DFT results

[r²SCAN+rVV10] AP-stacked bilayer of GaSe-structured AlTe with the AbbA CbbC stacking sequence, atomic planes listed from the bottom, A/B/C for anions and a/b/c for cations (remark: not checked against measurements): calculated band gap = 1.67 eV
[RPBE on rescaled rev-vdW-DF2 geometries] migration of the C atom deeper into Mo at its (111) surface, 1.9 C atoms/nm², from the lowest-energy site within 2.15 Å below the surface to the lowest-energy site at a depth of 2.15–4.3 Å (remark: the same calculation in rev-vdW-DF2 missed its lab check): overall barrier (without zero-point energy) = 1.66 eV